DFT results

1. tetragonal GaZn₂CuS₄ [I4̄2m]: DFT-r2SCAN density 4.27 g/cm³, energy above competing phases 3 meV/atom, cohesive energy 3.53 eV/atom
2. hexagonal TaInSe₂ [P6̄m2]: r2SCAN+rVV10 density 8.07 g/cm³, energy above competing phases -17 meV/atom, cohesive energy 4.84 eV/atom, states at Fermi level 0.36 per eV per atom
3. monoclinic TaAlCaSrO₆ [Pc]: DFT-r2SCAN density 6.25 g/cm³, energy above competing phases 16 meV/atom, cohesive energy 6.60 eV/atom
4. trigonal Pt₃ScCs [P3̄m1]: r2SCAN+rVV10 density 8.10 g/cm³, energy above competing phases 214 meV/atom, cohesive energy 5.35 eV/atom, states at Fermi level 0.55 per eV per atom
5. hexagonal ZrN (zirconium mononitride) [P6₃/mmc]: DFT (LDA) density 7.55 g/cm³, energy above competing phases -110 meV/atom, states at Fermi level 0.12 per eV per atom [experiment: ZrN (fcc, Fm-3m): density = 7.32 g/cm³]
6. tetragonal ZnNi(CN)₄ (zinc tetracyanonickelate(II)) [P4₂/mcm], spin-restricted: DFT-r2SCAN density 2.13 g/cm³, cohesive energy 5.41 eV/atom
7. In5Zr5Nb4N6 [P3m1]: DFT-r2SCAN density 7.85 g/cm³, cohesive energy 5.86 eV/atom, states at Fermi level 0.204 per eV per atom
8. hexagonal Sc₂₄KTe₂₇ [P6̄2m]: r2SCAN+rVV10 density 5.26 g/cm³, energy above competing phases 24 meV/atom, cohesive energy 4.65 eV/atom, states at Fermi level 0.54 per eV per atom
9. Hf4As8O27 [P1]: DFT-r2SCAN density 4.65 g/cm³, energy above competing phases 60 meV/atom, cohesive energy 5.24 eV/atom
10. hexagonal Al₃Th₄CsSi₇ [P6̄m2]: DFT-r2SCAN density 6.39 g/cm³, energy above competing phases 86 meV/atom, cohesive energy 4.95 eV/atom, states at Fermi level 0.68 per eV per atom
11. orthorhombic IrSc₃ [Cmcm]: DFT-r2SCAN density 6.37 g/cm³, energy above competing phases 73 meV/atom, cohesive energy 5.42 eV/atom, states at Fermi level 0.96 per eV per atom
12. Na3AlTe3 [Pnma]: r2SCAN+rVV10 density 3.89 g/cm³, cohesive energy 3.05 eV/atom